First-principles data

* clean α-Al2O3(1-102), surface Al atom (bonded to 5 O, and to O of the adsorbate; 0.2 Å below the adsorbate-free surface's top heavy atom; one of 2 alike) beside reacted acetic acid (split into C2H3O2 (on Al) and H (on O)), adsorption density 0.82 nm⁻²: HSE06 ΔSCF on r²SCAN+rVV10 geometries (remark: its calibration, in a metal, may not carry over; other products may be lower) core-level Al 2p3/2 binding energy (from the vacuum level of the adsorbate-free surface, calibrated to one measured line) 79.24 eV
* bare (111)-oriented aluminum surface, surface Al atom (bonded to 8 Al, and to Ru of the adsorbate; 0.1 Å below the adsorbate-free surface's top heavy atom; one of 2 alike) beside the adsorbed product of the step RuCp2 → Ru(C5H5)* + C5H5*, adsorption density 0.91 nm⁻²: RPBE ΔSCF on r²SCAN+rVV10 geometries (remark: its lab check passed, but had no case like this; the product may have lower forms) core-level Al 2p3/2 binding energy (from the Fermi level, calibrated to one measured line) 72.23 eV, core-level Al 2p3/2 binding-energy shift (relative to the substrate's own line) -0.41 eV